Computed values

* tetragonal Mn3Ag4In (space group I4/mmm): MACE-MPA-0 (machine-learned potential) (remark: not the ground state) lowest optical phonon frequency at Γ (imaginary shown as negative) 83.21 cm^-1
* cubic NaBaZrNbO6 (space group F-43m): MACE-MPA-0 (machine-learned potential) lowest optical phonon frequency at Γ (imaginary shown as negative) -65.01 cm^-1
* monoclinic Ti2WAl2 (space group C2/m): HSEsol lowest optical phonon frequency at Γ (imaginary shown as negative) 145.9 cm^-1
* Cd2LuSbO6 (space group C2/m): MACE-MPA-0 (machine-learned potential) lowest optical phonon frequency at Γ (imaginary shown as negative) 53.13 cm^-1
* trigonal Cr4Co2CAs (space group P-3m1): DFT (PBEsol) lowest optical phonon frequency at Γ (imaginary shown as negative) 67.35 cm^-1
* rhombohedral ordered GeS0.5Te0.5 (space group R3m), +1.5% biaxial strain parallel to (0001): MACE-MPA-0 (machine-learned potential) lowest optical phonon frequency at Γ (imaginary shown as negative) 58.56 cm^-1
* tetragonal Mn2Fe3Co2 (space group I4mm): MEAM (force field) lowest optical phonon frequency at Γ (imaginary shown as negative) 72.19 cm^-1
* monoclinic ordered LiSn0.5Ge0.5Se2 (space group Cm): SevenNet-0 (machine-learned potential) (remark: doubtful: it relaxed to a cell whose proportions differ from the given one's by over 8%) lowest optical phonon frequency at Γ (imaginary shown as negative) 47.61 cm^-1
* tetragonal Zr4PtIn3 (space group P4/mmm): DFT (PBEsol) lowest optical phonon frequency at Γ (imaginary shown as negative) 52.87 cm^-1
* Y3ScIn4O12 (space group Pm): MACE-MPA-0 (machine-learned potential) lowest optical phonon frequency at Γ (imaginary shown as negative) -79.39 cm^-1
* monoclinic C5H4I2OS2 (space group C2/c): SevenNet-0+D3(BJ) (machine-learned potential) lowest optical phonon frequency at Γ (imaginary shown as negative) 26.55 cm^-1
* tetragonal MgCoSn (space group P4/nmm): r2SCAN meta-GGA (remark: doubtful) lowest optical phonon frequency at Γ (imaginary shown as negative) 94.44 cm^-1
* tetragonal Sr2CdAl7 (space group P-4m2): r2SCAN meta-GGA lowest optical phonon frequency at Γ (imaginary shown as negative) 55.21 cm^-1
* tetragonal CoAg2 (space group I4/mmm): EAM (force field) lowest optical phonon frequency at Γ (imaginary shown as negative) 104.3 cm^-1
* rhombohedral SrLa2TiO6 (space group R-3): DFT (PBEsol) lowest optical phonon frequency at Γ (imaginary shown as negative) 113.4 cm^-1, direction-averaged optical dielectric constant 5.057, directionally averaged long-wavelength refractive index 2.249, Δn (ne − no) -0.019
* tetragonal MnNi3Al2 (space group P4/mmm): SevenNet-l3i5 (machine-learned potential) lowest optical phonon frequency at Γ (imaginary shown as negative) 97.67 cm^-1